{"compound": "amorphous 1:2:1 indium-gallium-zinc oxide", "system": "O atom (of a hydroxyl; neighbours Ga at 1.88 Å (which has 4 O), Ga at 2.04 Å (5 O); H at 0.966 Å; 0.97 Å from the defect) at interstitial H (charge -1; as a hydroxyl; nearest metals Ga at 2.5 Å, Ga at 2.6 Å, Ga at 2.9 Å, Ga at 3.0 Å and Zn at 3.2 Å)", "method": "r2SCAN", "remark": "such values missed their lab check; a learned potential made the glass; metals trap two of the electrons, and in HSE06 such forms are almost never as stable as charge +1; the sign means little, as η is near 1", "C_Q(¹⁷O) [MHz]": 7.67, "η_Q": 0.86}
{"compound": "amorphous phase of InGaZnO4 (3 K/ps quench)", "system": "O atom (bonded to 1 In, 1 Ga and 1 Zn; 3.44 Å from the defect) at interstitial H (charge -1; as a hydroxyl; nearest metals Ga at 2.4 Å, In at 2.5 Å, In at 2.8 Å, In at 3.2 Å and Zn at 3.3 Å)", "method": "r2SCAN", "remark": "such values missed their lab check; a learned potential made the glass; it may ionize in a larger cell; metals trap two of the electrons, and in HSE06 such forms are almost never as stable as charge +1; includes a lasting rearrangement of the glass; the sign means little, as η is near 1", "C_Q(¹⁷O) [MHz]": 4.79, "η_Q": 0.94}
{"compound": "amorphous gallium-zinc oxide (1:1 Ga:Zn)", "system": "O atom (bonded to 1 Ga and 3 Zn; 2.78 Å from the defect) at an O vacancy holding two H (charge +2; as one H on metal and a hydroxyl; the missing O was bonded to 2 Ga and 1 Zn; nearest metals Ga at 1.7 Å, Ga at 2.1 Å, Zn at 2.2 Å, Zn at 3.3 Å and Zn at 3.5 Å)", "method": "r2SCAN", "remark": "such values missed their lab check; a learned potential made the glass", "C_Q(¹⁷O) [MHz]": -2.50, "η_Q": 0.85}
{"compound": "Ga2O3 with an amorphous structure", "system": "O atom (bonded to 3 Ga; 3.73 Å from the defect) at interstitial H (charge -1; as a hydroxyl; nearest metals Ga at 2.6 Å, Ga at 2.6 Å, Ga at 2.8 Å, Ga at 2.8 Å and Ga at 2.9 Å)", "method": "HSE06 on r2SCAN geometries", "remark": "such values missed their lab check; a learned potential made the glass; metals trap two of the electrons, and in HSE06 such forms are almost never as stable as charge +1", "C_Q(¹⁷O) [MHz]": 3.94}
{"compound": "amorphous 2:1:1 indium-gallium-zinc oxide", "system": "O atom (bonded to 4 In; 3.12 Å from the defect) at interstitial H (charge +1; as a hydroxyl; nearest metals Zn at 2.5 Å, Ga at 2.5 Å, In at 2.6 Å, Ga at 2.7 Å and In at 2.8 Å)", "method": "HSE06 on r2SCAN geometries", "remark": "such values missed their lab check; a learned potential made the glass", "C_Q(¹⁷O) [MHz]": 2.57}
{"compound": "amorphous indium-gallium oxide (1:5 In:Ga)", "system": "O atom (bonded to 3 Ga; 3.14 Å from the defect) at interstitial H (charge +1; as a hydroxyl; nearest metals Ga at 2.5 Å, Ga at 2.5 Å, Ga at 2.7 Å, Ga at 2.8 Å and Ga at 3.1 Å)", "method": "HSE06 on r2SCAN geometries", "remark": "such values missed their lab check; a learned potential made the glass", "C_Q(¹⁷O) [MHz]": 3.59}
{"compound": "amorphous 1:3:2 indium-gallium-zinc oxide", "system": "O atom (bonded to 1 Ga and 2 Zn; 3.30 Å from the defect) at interstitial H (charge -1; as H on metal; nearest metals Zn at 1.7 Å, Zn at 1.7 Å, Zn at 2.4 Å, Zn at 3.1 Å and In at 3.1 Å)", "method": "r2SCAN", "remark": "such values missed their lab check; a learned potential made the glass; usually not the lowest form at this charge", "C_Q(¹⁷O) [MHz]": 5.30, "η_Q": 0.48}
{"compound": "amorphous 1:1:2 indium-gallium-zinc oxide", "system": "O atom (bonded to 1 In and 3 Zn; 3.07 Å from the defect) at interstitial H (charge -1; as a hydroxyl; nearest metals Zn at 2.3 Å, Zn at 2.4 Å, In at 2.5 Å, Ga at 2.6 Å and Ga at 2.8 Å)", "method": "r2SCAN", "remark": "such values missed their lab check; a learned potential made the glass; it may ionize in a larger cell; metals trap two of the electrons, and in HSE06 such forms are almost never as stable as charge +1", "C_Q(¹⁷O) [MHz]": 1.94, "η_Q": 0.41}
{"compound": "amorphous In-Ga oxide (In:Ga = 1:1)", "system": "O atom (neighbours Ga at 1.97 Å (which has 3 O), Ga at 1.98 Å (6 O), In at 2.08 Å (5 O), Ga at 2.28 Å (5 O); 2.54 Å from the defect) at an O vacancy holding two H (charge 0; as two H on metals; the missing O was bonded to 1 In and 2 Ga; nearest metals Ga at 1.9 Å, Ga at 2.0 Å, In at 2.2 Å, In at 3.5 Å and Ga at 3.7 Å)", "method": "r2SCAN", "remark": "such values missed their lab check; a learned potential made the glass", "C_Q(¹⁷O) [MHz]": 3.99, "η_Q": 0.77}
{"compound": "amorphous 4:1:1 indium-gallium-zinc oxide", "system": "O atom (bonded to 3 In and 1 Ga at 1.97 to 2.35 Å), sample 4, generated by quenching, no defect introduced", "method": "LAK on r2SCAN geometries", "remark": "such values missed their lab check; a learned potential made the glass", "C_Q(¹⁷O) [MHz]": 2.21}
{"compound": "amorphous 2:2:1 indium-gallium-zinc oxide", "system": "O atom (bonded to 2 In, 1 Ga and 1 Zn; 2.85 Å from the defect) at interstitial H (charge -1; as H on metal; nearest metals Ga at 1.8 Å, In at 2.0 Å, In at 2.7 Å, In at 3.0 Å and Ga at 3.0 Å)", "method": "r2SCAN", "remark": "such values missed their lab check; a learned potential made the glass; usually not the lowest form at this charge", "C_Q(¹⁷O) [MHz]": 4.04, "η_Q": 0.29}
{"compound": "amorphous 4:2:3 indium-gallium-zinc oxide", "system": "O atom (bonded to 3 In and 1 Ga; 2.98 Å from the defect) at an O vacancy (charge 0; the missing O was bonded to 1 In and 2 Ga; nearest metals Ga at 1.5 Å, In at 1.7 Å, Ga at 2.9 Å, In at 3.0 Å and Zn at 3.2 Å)", "method": "LAK on r2SCAN geometries", "remark": "such values missed their lab check; a learned potential made the glass", "C_Q(¹⁷O) [MHz]": 1.45}
{"compound": "amorphous indium-gallium oxide (3:1 In:Ga)", "system": "O atom (bonded to 3 In and 1 Ga; 3.30 Å from the defect) at an O vacancy (charge +2; the missing O was bonded to 3 In; nearest metals In at 2.3 Å, In at 2.4 Å, In at 2.5 Å, In at 2.8 Å and Ga at 3.7 Å)", "method": "r2SCAN", "remark": "such values missed their lab check; a learned potential made the glass", "C_Q(¹⁷O) [MHz]": -2.01, "η_Q": 0.65}
{"compound": "amorphous 1:3:6 indium-gallium-zinc oxide", "system": "O atom (bonded to 2 In and 1 Ga; to 2 In, 1 Ga and 1 Zn without the defect; 3.76 Å from the defect) at interstitial H (charge -1; as a hydroxyl; nearest metals Ga at 2.4 Å, Zn at 2.6 Å, In at 2.7 Å, In at 2.7 Å and Zn at 3.0 Å)", "method": "r2SCAN", "remark": "such values missed their lab check; a learned potential made the glass; metals trap two of the electrons, and in HSE06 such forms are almost never as stable as charge +1", "C_Q(¹⁷O) [MHz]": 5.22, "η_Q": 0.27}
{"compound": "amorphous 5:1:6 indium-gallium-zinc oxide", "system": "O atom (bonded to 1 In, 1 Ga and 1 Zn; 2.79 Å from the defect) at an O vacancy (charge +2; the missing O was bonded to 1 In, 1 Ga and 2 Zn; nearest metals In at 2.2 Å, Zn at 2.6 Å, Zn at 2.8 Å, Ga at 2.9 Å and Zn at 3.0 Å)", "method": "HSE06 on r2SCAN geometries", "remark": "such values missed their lab check; a learned potential made the glass; the structure isn't a minimum in HSE06", "C_Q(¹⁷O) [MHz]": 3.17}
{"compound": "amorphous 2:1:2 indium-gallium-zinc oxide", "system": "O atom (bonded to 1 In, 1 Ga and 3 Zn at 1.95 to 2.46 Å), sample 3, generated by quenching, no defect introduced", "method": "LAK on r2SCAN geometries", "remark": "such values missed their lab check; a learned potential made the glass", "C_Q(¹⁷O) [MHz]": 2.48}